With Eliashberg theory (on r²SCAN's linear response, with PBEsol's spin-orbit correction), we obtain for In2Te in P-3m1 (spin-orbit: if heavy) a r2SCAN superconducting transition temperature from isotropic Eliashberg theory including any spin-orbit correction of 1.0 K, an anisotropic Migdal–Eliashberg critical temperature T_c (r²SCAN, SOC-corrected where applicable) of 1.0 K, a total EPC strength of 0.569, a logarithmically averaged phonon energy ħω_log of 7.1 meV, a linear specific heat coefficient γ_el (r2SCAN, incl. any SOC correction) of 3.23 mJ/(mol K²) and a clean-limit London penetration depth (r2SCAN, with any spin-orbit correction) of 56 nm.
Calculations on Ac5GeTe4 in I4/m with r²SCAN+rVV10 yield a lowest plasma energy E_p over electric-field directions of 3.86 eV, a middle principal plasma frequency normalised by the highest of 0.90, a flat-surface solar absorptance of 61 %, a visible light transmission (VLT) at 200 nm film thickness of 1 %, a plasmonic figure of merit −ε′/ε″ at 555 nm of 0.00 and a reflectivity at 555 nm of 20 %.
With r²SCAN, we obtain for Zr2SeS2 in C2/m a V/N of 21.5 Å3/atom.
Calculations on Sb3Te in Cmcm with rev-vdW-DF2 yield a V/N of 31.3 Å3/atom.
Calculations on BaAu3Cd2 in Cmcm with r²SCAN yield a frequency of the highest optical mode at q = 0 neglecting LO–TO splitting of 183 1/cm, a lowest optical phonon frequency of 18 1/cm and a Ba vibrational wavenumber (in phase with its own images) of 66 1/cm.
Calculations on Ba5O(AsO4)3 in P63/m with r²SCAN yield a V/N of 17.9 Å3/atom.
Calculations on BaPo in Fm-3m with a fit to the RPA's screening (on r²SCAN's bands) yield a range-separation parameter of 1.11 Å⁻¹.
Calculations on PbGa2O5 in Cmcm with r²SCANh yield a V/N of 12.3 Å3/atom.
Calculations on CuCo2(PO4)2 in P-1 with r²SCAN+U yield a shear modulus G of 45 GPa and an E-modulus of 118 GPa.
Calculations on Li4Sc2O5 in Cmmm with r²SCAN yield a κ_L along a at 300 K (BTE, r2SCAN) of 6.74 W/m-K, a lattice contribution to the thermal conductivity along b at 300 K (Boltzmann transport, r2SCAN meta-GGA) of 5.75 W/m-K, a c-axis κ_lat at 300 K from first-principles Boltzmann transport (r²SCAN) of 6.74 W/m-K, a r2SCAN BTE mean free path Λ_50 at 50% thermal conductivity accumulation at 300 K of 50.2 nm, a r2SCAN-BTE orientationally averaged lattice thermal conductivity at 300 K in the isotopically pure limit of 6.44 W/m-K and a fractional four-phonon contribution to the inverse lifetime of heat-carrying phonons at 300 K from Boltzmann transport theory at the r2SCAN level of 14.9 %.
With r²SCAN, we obtain for SrCoRuO5 in C2/c an E_form of -1.74 eV/atom.
Calculations on Be5Te3Se2 in I-4m2 with r²SCAN yield an E_form of -0.62 eV/atom.
With r²SCAN, we obtain for ZnIrF6 in R-3 a ρ of 6.21 g/cc, a decomposition energy (negative if stable) of -54 meV/atom and a cohesive energy of 3.75 eV/atom.
With Boltzmann equation in r²SCAN, we obtain for Mg4TeSe2S in P-4m2 a coherence fraction κ_C/(κ_P + κ_C) at 300 K from r2SCAN BTE calculations of 0.66 %, a max-to-min anisotropy ratio of the phonon thermal conductivity at 300 K from r²SCAN BTE calculations of 1.80, a minimum principal component of κ_ph(300 K) from the BTE at the r²SCAN level of 6.86 W/m-K, a mean fractional phonon linewidth at T = 300 K from r²SCAN Boltzmann transport calculations of 0.79 % and an orientationally averaged κ_lat at 300 K from r2SCAN of 10.5 W/m-K.
With r²SCAN, we obtain for LaNi4Rh in Cmmm a V/N of 14.7 Å3/atom.
With r²SCAN, we obtain for Sc4Mg3Zn in P4/mmm an E_form of -0.12 eV/atom.